| compound | case | functional | remark | result |
|---|---|---|---|---|
| bulk Ge (Fd-3m) containing In_Ge defects at a site fraction of 1.56% (6.8×10²⁰ cm⁻³) | non-SOC calculation, ordered array of neutral impurities, host at its undoped r2SCAN lattice constants, conduction band edge defined at L | TASK on r2SCAN geometries | not checked against measurements | band velocity renormalization v/v_undoped at the Fermi surface (corrected for Brillouin-zone folding) 0.99; band-unfolding weight on the Fermi surface 87 %; fraction of the band's weight on indium at the Fermi surface 4.7 %; host band weight on the substitution site before doping (at the Fermi surface) 1.6 % |
| P42/mnm SnO2 containing 8.6×10²⁰ W atoms/cm³ in place of 3.12% of the Sn atoms | neutral dopants in a periodic supercell, undoped r2SCAN lattice parameters, without SOC | LAK on r2SCAN geometries | not checked against measurements | band velocity renormalization v/v_undoped at the Fermi surface (corrected for Brillouin-zone folding) 0.98; band-unfolding weight on the Fermi surface 96 %; fraction of the band's weight on tungsten at the Fermi surface 1.5 %; host band weight on the substitution site before doping (at the Fermi surface) 1.8 % |
| Nb-substituted 2H-WSe2 (P63/mmc, 2% of W replaced, N_Nb = 3.2×10²⁰ cm⁻³) | layered crystal in bulk form, neutral dopant superlattice, r2SCAN+rVV10 cell parameters of the undoped host, SOC excluded | LAK on r2SCAN+rVV10 geometries | not checked against measurements | band velocity renormalization v/v_undoped at the Fermi surface (corrected for Brillouin-zone folding) 0.97; band-unfolding weight on the Fermi surface 84 %; fraction of the band's weight on niobium at the Fermi surface 5.1 %; host band weight on the substitution site before doping (at the Fermi surface) 1.4 % |
| Be-substituted GaN (P63mc, Ga-site dopant fraction 2.08%, dopant density 9.2×10²⁰ cm⁻³) | neutral dopants in a periodic supercell, undoped r2SCAN lattice parameters, without SOC | LAK on r2SCAN geometries | not checked against measurements | band velocity renormalization v/v_undoped at the Fermi surface (corrected for Brillouin-zone folding) 0.98; band-unfolding weight on the Fermi surface 94 %; fraction of the band's weight on beryllium at the Fermi surface 0.5 %; host band weight on the substitution site before doping (at the Fermi surface) 0.5 % |
| 2H-MoSe2 (P63/mmc) with Nb on 4.17% of the Mo sites (6.7×10²⁰ cm⁻³) | bulk layered crystal, periodic array of neutral dopants, at the undoped r2SCAN+rVV10 lattice, no spin-orbit coupling | TASK on r2SCAN+rVV10 geometries | not checked against measurements | band velocity renormalization v/v_undoped at the Fermi surface (corrected for Brillouin-zone folding) 0.94; band-unfolding weight on the Fermi surface 78 %; fraction of the band's weight on niobium at the Fermi surface 6.2 %; host band weight on the substitution site before doping (at the Fermi surface) 3.2 % |
| bulk GaAs (F-43m) in which Ge substitutes for 6.25% of the As (N_Ge = 1.4×10²¹ cm⁻³) | neutral dopants in a periodic supercell, undoped r2SCAN lattice parameters, without SOC | HSE06 on r2SCAN geometries | not checked against measurements | band velocity renormalization v/v_undoped at the Fermi surface (corrected for Brillouin-zone folding) 1.04; band-unfolding weight on the Fermi surface 79 %; fraction of the band's weight on germanium at the Fermi surface 12 %; host band weight on the substitution site before doping (at the Fermi surface) 4.4 % |
| β-Ga2O3 (C2/m) with Y on 4.17% of the Ga sites (1.6×10²¹ cm⁻³) | periodic array of neutral dopants, site beside 6 O, at the undoped r2SCAN lattice, site symmetry m, no spin-orbit coupling | LAK on r2SCAN geometries | not checked against measurements | CB group velocity divided by that of the pristine host, corrected for supercell folding and taken at the level one electron per impurity atom would reach 1; unfolded CB spectral weight at E_F assuming 1 e⁻ per dopant 94 %; relative Y weight in conduction-band states at the one-electron-per-dopant filling level 0.8 %; pre-doping CB weight on the replaced atom at E_F for 1 e⁻ per dopant 2.1 % |
| fluorine-doped SnO2 (space group P42/mnm) with 2.08% of the oxygen substituted (1.1×10²¹ dopant atoms/cm³) | neutral dopants in a periodic supercell, undoped r2SCAN lattice parameters, without SOC | r²SCAN | not checked against measurements | band velocity renormalization v/v_undoped at the Fermi surface (corrected for Brillouin-zone folding) 0.99; band-unfolding weight on the Fermi surface 98 %; fraction of the band's weight on fluorine at the Fermi surface 0.8 %; host band weight on the substitution site before doping (at the Fermi surface) 1.0 % |
| hexagonal ZnO (P63mc) with Be substituting for 6.25% of the Zn atoms (2.6×10²¹ cm⁻³) | neutral dopants in a periodic supercell, undoped r2SCAN lattice parameters, without SOC | r²SCAN | not checked against measurements | CB group velocity divided by that of the pristine host, corrected for supercell folding and taken at the level one electron per impurity atom would reach 0.96; unfolded CB spectral weight at E_F assuming 1 e⁻ per dopant 95 %; relative Be weight in conduction-band states at the one-electron-per-dopant filling level 1.1 %; pre-doping CB weight on the replaced atom at E_F for 1 e⁻ per dopant 2.6 % |
| bulk InAs (F-43m) in which Zn substitutes for 6.25% of the In (N_Zn = 1.1×10²¹ cm⁻³) | periodic doping, neutral charge state, lattice vectors held at pristine r2SCAN+rVV10 values, SOC off | LAK on r2SCAN geometries | not checked against measurements | band velocity renormalization v/v_undoped at the Fermi surface (corrected for Brillouin-zone folding) 0.99; band-unfolding weight on the Fermi surface 95 %; fraction of the band's weight on zinc at the Fermi surface 3.3 %; host band weight on the substitution site before doping (at the Fermi surface) 1.8 % |
| SiGe (space group F-43m) doped with 3.7×10²⁰ cm⁻³ Ga occupying 1.56% of the Ge sublattice | ordered alloy, periodically repeated neutral dopants, lattice constants fixed at the undoped r2SCAN values, no SOC | r²SCAN | not checked against measurements | band velocity renormalization v/v_undoped at the Fermi surface (corrected for Brillouin-zone folding) 0.99; band-unfolding weight on the Fermi surface 95 %; fraction of the band's weight on gallium at the Fermi surface 2.7 %; host band weight on the substitution site before doping (at the Fermi surface) 0.9 % |
| β-phase Ga2O3 (C2/m) at a doping level of 1.6×10²¹ cm⁻³ (Sn substituting for 4.17% of the Ga atoms) | dopants: neutral and periodic, site neighbors: 6 O, lattice: undoped r2SCAN, site symmetry: m, SOC: off | TASK on r2SCAN geometries | not checked against measurements | band velocity renormalization v/v_undoped at the Fermi surface (corrected for Brillouin-zone folding) 0.99; band-unfolding weight on the Fermi surface 91 %; fraction of the band's weight on tin at the Fermi surface 8.7 %; host band weight on the substitution site before doping (at the Fermi surface) 2.1 % |